Computed values

Formula	Symmetry	System	Method	Remark	¹¹⁵In hyperfine A-tensor eigenvalue with the smallest absolute value [MHz]	¹¹⁵In A-tensor principal component (middle in magnitude) [MHz]	Largest-magnitude principal value of the ¹¹⁵In hyperfine tensor [MHz]
cubic indium phosphide	#216	P on the In site, charge +1, spin 1/2, about C3v symmetry, nucleus: In with 4 P at 2.56 Å, 6.46 Å from the atom with the most spin, mean of 3 alike	HSE06	its structure isn't quite that of the measured centre; the isotropic part lacks core polarization	39.5	39.8	46.8
IGZO	#10	interstitial N atom, Ga and Zn ordered in rows, charge 0, spin 1/2, about Cs symmetry, nucleus: In with 6 O at 2.11 to 2.26 Å, 2.93 Å from the atom with the most spin, mean of 2 alike	HSE06	the isotropic part lacks core polarization	118	120	143
bixbyite In2O3	Ia-3	vanadium (V, which isn't a vacancy) on In's site, charge 0, spin 1, on the In site with 6 O at a mean 2.19 Å, about C2 symmetry, nucleus: In with 6 O at 2.12 to 2.25 Å, 3.82 Å from the atom with the most spin, mean of 2 alike	HSE06	rough, as it's sensitive to the k-mesh; the isotropic part lacks core polarization	2.54	3.12	3.87
monoclinic HfO2	P21/c	In on Hf's site next to N on O's site, charge +1, spin 1/2, on the O site with 3 Hf at a mean 2.08 Å, about C1 symmetry, nucleus: In with 6 O at 2.09 to 2.31 Å, part of the defect, 3.1 Å from the atom with the most spin	HSE06	the isotropic part lacks core polarization	0.98	1.15	2.41
diamond cubic silicon	-	substitutional In atom complexed with a substitutional Se atom, charge 0, spin 1/2, about C3v symmetry, nucleus: In with 3 Si at 2.51 Å and 1 Se at 2.74 Å, part of the defect, 4.12 Å from the atom with the most spin	HSE06	probably depends on the cell's size; the isotropic part lacks core polarization	9.50	9.50	28.1